DFT results

crystal & symmetry & case & method & result \\
\hline
trigonal LuF3 & P-3c1 & - & r2SCAN & shear modulus μ 63 GPa; Young's modulus of elasticity 166 GPa \\
orthorhombic CaMgHf2O6 & Pmc2_1 & copper interstitial (Cu_i) & the study of a defect (r2SCAN, against HSE06's band edges) & ΔH_f of the defect at E_F = E_VBM + E_g/2 in its most favorable growth limit 2.75 eV; mid-gap formation enthalpy ΔH_f of the Cu interstitial (Δμ_Cu = 0 relative to the element) 2.75 eV \\
orthorhombic Ta2WC3 & Immm & - & r2SCAN & magnetic moment 0.00 μB/atom \\
Sr2Sc7Hf2In3C3O2 & P4mm & - & PBEsol & ΔH_f -1.14 eV/atom \\
monoclinic Ba2CaB2N4 & P2_1/c & (10-1) slab & r2SCAN+rVV10 & E_surf 0.98 J/m2 \\
SrCa3Cu4N4 & Imm2 & - & r2SCAN & density 4.30 g cm⁻³; signed distance to the hull of all other phases (positive above) 18 meV/atom; cohesive energy per atom 4.18 eV/atom \\
hexagonal Zr2Sb & P6_3/mmc & - & r2SCAN & computed E_gap 0.00 eV \\
tetragonal AgCuCdGeSe4 & I-4 & neutral cadmium-site vacancy (VCd), Cd-rich limit & r2SCAN+rVV10 & defect formation enthalpy ΔH_f 1.71 eV \\